Calculated properties

the insertion reaction CrO2Cl2 + SiCl2 → CrO2(SiCl3)Cl in the gas phase was studied in PBE0-D3(BJ) on a saddle from the learned potential OrbMol-v2 (remark: not checked against measurements; DFT didn't confirm this saddle), where its relative electronic energy ΔE of the singlet TS (separated reactants as zero) equals -14.7 kJ mol⁻¹. Within ωB97M-V on a saddle from the learned potential OrbMol-v2, the oxidative addition reaction Ir(CH2CHCH2)(CO)3 + H2 → IrH2(CH2CHCH2)(CO)3 in the gas phase (remark: not checked against measurements; DFT didn't confirm this saddle) is found to have a TS electronic energy relative to the isolated reactants (singlet surface, step 1 of 2) of 58.8 kJ mol⁻¹ and a TS electronic energy relative to the isolated reactants (singlet surface, step 2 of 2) of 44.6 kJ mol⁻¹. the gas-phase ligand-exchange reaction WOCl4 + Ga(CH3)3 → WO(CH3)Cl3 + Ga(CH3)2Cl was studied in PW6B95-D3(BJ) on a saddle from the learned potential OrbMol-v2 (remark: not checked against measurements; DFT didn't confirm this saddle), where its TS electronic energy relative to the isolated reactants (singlet surface, step 1 of 2) equals -21.2 kJ mol⁻¹. the gas-phase protolysis NbH3Cp2 + HI → NbH3CpI + CpH was studied in PW6B95-D3(BJ) on a saddle from the learned potential OrbMol-v2 (remark: not checked against measurements; DFT didn't confirm this saddle), where its TS electronic energy relative to the isolated reactants (singlet surface, step 1 of 2) equals 94.5 kJ mol⁻¹. the gas-phase reaction of the rhodium amidinate complex Rh(Me-amd)(CO)2 with atomic bromine to form Rh(CH3NC(CH3)NCH2)(CO)2 and HBr (Me-amd: N,N'-dimethylacetamidinate) was studied in r2SCAN-D4 on a saddle from the learned potential OrbMol-v2 (remark: not checked against measurements; DFT didn't confirm this saddle), where its doublet transition-state energy without ZPE, relative to the free reactants equals -62.4 kJ mol⁻¹. the gas-phase ligand-exchange reaction RuF5 + Al(CH3)2Cl → RuClF4 + Al(CH3)2F was studied in ωB97M-V on a saddle from the learned potential OrbMol-v2 (remark: not checked against measurements; DFT didn't confirm this saddle), where its transition-state electronic energy relative to the separated reactants (quartet path, step 2 of 2) equals -212.7 kJ/mol. the gas-phase ligand-exchange reaction Nb(CH3O)5 + Zn(C2H5)2 → Nb(C2H5)(CH3O)4 + Zn(C2H5)(CH3O) was studied in r2SCAN-D4 on a saddle from the learned potential OrbMol-v2 (remark: not checked against measurements; DFT didn't confirm this saddle), where its relative electronic energy ΔE of the singlet TS (separated reactants as zero) equals -48.2 kJ mol⁻¹.